Computed values

LAK on r2SCAN geometries gives an O atom (bonded to 2 Ga and 1 Zn at 1.91 to 1.95 Å) in amorphous In-Ga-Zn-O (In:Ga:Zn = 1:1:2) (defect-free, quenched sample 6) (remark: such values missed their lab check; a learned potential made the glass) a C_Q(¹⁷O) of 4.30 MHz.
RPBE//rev-vdW-DF2 predicts that star-C4 adsorbed on Al-terminated Al3Ta(110) (star-C4: three bare carbon atoms around a fourth) (remark: the same calculation in rev-vdW-DF2 missed its lab check) has a formation energy (reference species: CH4(g), H2(g)) of 8.69 eV.
HSE06 (partly with r2SCAN force constants) + T-matrix and Boltzmann transport predicts that the Cu_Si defect in 3C-silicon carbide (neutral, 3 unpaired electrons, 1e20 defects/cm³) (remark: the same calculation in r2SCAN missed its lab check; leaves out scattering by the defect's spin or reorientation; from a small supercell, whose images affect the defect strongly) has an avg. phonon-defect scattering rate (ΔIFC only, f = 2 THz) of 0.099 ns⁻¹, an avg. phonon-defect scattering rate (ΔIFC only, f = 3 THz) of 0.54 ns⁻¹, an avg. phonon-defect scattering rate (ΔIFC only, f = 4 THz) of 1.9 ns⁻¹, an avg. phonon-defect scattering rate (ΔIFC only, f = 6 THz) of 21 ns⁻¹, an avg. phonon-defect scattering rate (ΔIFC only, f = 8 THz) of 140 ns⁻¹ and an avg. phonon-defect scattering rate (ΔIFC only, f = 12 THz) of 96 ns⁻¹.
rev-vdW-DF2 gives an ordered monolayer of the carboxylic acid C7H6O2 (R-COOH → RCOO* + ½ H2, R = phenyl) on unmodified ruthenium (0001) (3.97 molecules per nm², 2 per cell) a mean molecule–substrate bond count of 2 per molecule and an average distance from the adsorbate's O to the surface Ru atoms it is bonded to of 2.08 Å.
ωB97M-V/SMD//B3LYP-D4 predicts that HF2⁻-induced Si–O scission of Si(NH2)(OH)2-OSiH3 (SiON cluster model) in water (3 further explicit waters, etchant at 1 mol/L, associative path) (remark: this method missed its lab check; the change with temperature is unreliable; probably overstates the barrier, as another protonated group would leave first) has a ΔG‡ at 80 °C (maximum rise in G from the reactants or any prior minimum) of 60.9 kJ mol⁻¹ and a log10(k_Eyring/s⁻¹) per bond at 80 °C with 1 mol/L etchant of 3.9.
DFT (r2SCAN) gives an O atom (bonded to 3 In; to 3 In and 1 Zn without the defect; 2.72 Å from the defect) at an O vacancy holding one H (charge -1; as H on metal; the missing O was bonded to 1 In, 2 Ga and 1 Zn; nearest metals Ga at 1.9 Å, Ga at 2.2 Å, In at 2.3 Å, Ga at 2.9 Å and Zn at 3.0 Å) in low-density amorphous structure of InGaZnO4 at 4.75 grams per cubic centimetre (remark: such values missed their lab check; a learned potential made the glass; metals trap two of the electrons, and in HSE06 such forms are almost never as stable as charge +1) a C_Q(¹⁷O) of -2.73 MHz and an EFG asymmetry parameter η of 0.67.
scalar-relativistic r2SCAN predicts that a two-atom system of uncharged Br and Te in free space (lowest electronic state found, head-on collision, by centre-of-mass energy) (remark: not checked against measurements) has an internuclear separation at closest approach for E = 1000 eV of 0.681 Å and an internuclear separation at closest approach for E = 3000 eV of 0.4785 Å.
B2GP-PLYP-D3(BJ)//ωB97X-D3(BJ) gives the gas-phase dissociative ionization e⁻ + FeI2(CO)4 → FeI(CO)4 + I⁺ + 2 e⁻ (remark: not checked against measurements; includes a large, rough spin-orbit shift) a reaction threshold energy from thermochemistry at 0 K of 11.31 eV.
PBE0-D3(BJ)//ωB97X-D3(BJ) predicts that the product complex of the gas-phase reaction Al(CH3CH(CH3)O)(CH3)2 + Si(OH)2(OSiH3)2 → Al(OSi(OH)(OSiH3)2)(CH3)2 + CH3CH(CH3)OH (singlet; second reactant: a molecular model of a geminal silanol; surface modeled: silica) (remark: not checked against measurements) has a ΔH(298 K) relative to separated reactants of -153.0 kJ mol⁻¹.
optB88-vdW//rev-vdW-DF2 predicts that the elementary step Mo(NH2)F3* + H* → Mo(NH2)F2* + HF* on β-Mo2N(001) with mixed Mo/N termination (remark: the same calculation in rev-vdW-DF2 missed its lab check) has an energy barrier measured from the isolated adsorbed reactants of 1.99 eV.
RPBE//r2SCAN+rVV10 gives the removal of one surface atom as GeF4(g) on F-covered Ge(100) at 9.4 F atoms/nm², starting from the clean p(2×2) buckled-dimer surface (1.28 nm² cell) (remark: not checked against measurements; a rebuilt layer, which a real surface needn't reach; an upper bound) an energy cost of removal at the easiest site found, with any ligands abstracted from the surface of 0.46 eV.
r2SCAN+rVV10 gives tetragonal (P42/nmc) Hf0.5Zr0.5O2 (stress-free, one quasi-random Hf16Zr16O64 cell) an average Z*_Born(Hf) of 5.32 e, an average Z*_Born(Zr) of 5.40 e and an average Z*_Born(O) of -2.68 e.
PBEsol (partly with r2SCAN force constants) + T-matrix and Boltzmann transport predicts that As on Ga's site in β-Ga2O3 [C2/m] (octahedral Ga site, neutral, 1e20 defects/cm³, averaged over directions) (remark: the same calculation in r2SCAN missed its lab check; probably a little high, from the phonon mesh) has a phonon thermal conductivity degradation (T = 300 K) of 9.3 % and a 300 K thermal resistivity rise due to defects of 6.0 m K/kW.
ωB97M-V//ωB97X-D3(BJ) predicts that the gas-phase dissociation Ir(hfac)(C2H4)2⁺ → Ir(hfac)(C2H4) + C2H4⁺ (hfac: hexafluoroacetylacetonato) (remark: not checked against measurements) has an energy of dissociation at 0 K of 4.90 eV.
PBEsol + defect scattering theory predicts that O substituting for Ru in an off-center position in Ru2Al3 [I4/mmm] (remark: not checked against measurements) has a Δρ_0,avg/c in the dilute limit of 39.4 μΩ cm per at.%.
r2SCAN-D4//ωB97X-D3(BJ) gives the gas-phase reaction MoH2Cp2 + HOSiH2OSiH2OH → MoH(OSiH2OSiH2OH)Cp2 + H2 (second reactant: a molecular model of a pair of neighbouring silanols; surface modeled: silica) (remark: not checked against measurements) an enthalpy of reaction at 298 K of -25.9 kJ mol⁻¹.